First-principles data

Q: What does DFT-PBE give for Ru_Rh^× in Al2RhRu3Ti2 in I-4m2, tetragonal (32-site supercell, all Δμ = 0 relative to the elemental phases)?
A: The formation energy is 0.82 eV.

Q: What does DFT (LDA) give for a (100) slab of ZrFe2Si2 in I4/mmm, tetragonal (thickness t = 7.6 Å) (remark: doubtful)?
A: The calculated energy gap is 0.00 eV.

Q: What does DFT-PBEsol give for Ni2TlSe2 in I4/mmm?
A: The electronic DOS in a window of about ±0.2 eV centered on the Fermi energy is 0.924 states/eV per atom.

Task: estimate the SCAN result for V_Si^× (site 1 of 2) in GeSi2N4 in Cc, monoclinic (28-atom supercell).
Answer: cell spin magnetic moment 4 Bohr magnetons and maximum site-projected spin moment 0.541 Bohr magnetons

Task: estimate the PBEsol+D3(BJ) result for a (010) slab of Ga3AsSb2 in Imm2, orthorhombic (thickness t = 12.9 Å).
Answer: CBM depth below vacuum 4.13 eV

Task: estimate the DFT-r2SCAN result for Co_Mn in Mn in Fm-3m, cubic (1 out of 27) (remark: doubtful).
Answer: electronic DOS in a window of about ±0.4 eV centered on the Fermi energy 1.355 states/eV per atom

Q: What does DFT-PBEsol give for the (111) surface of cubic SrF2 in Fm-3m (13.5 Å film) (remark: doubtful: it includes the strain energy of another functional's geometry)?
A: The surface energy is 0.41 J/m².
Measurements on it find a surface energy of 0.356 J/m² (single crystal, (111) face, cleavage).

Task: estimate the SCAN result for a (010) slab of ordered Sn0.5Ge0.5O2 in Cmmm, orthorhombic (thickness t = 6.6 Å).
Answer: CBM depth below vacuum 6.52 eV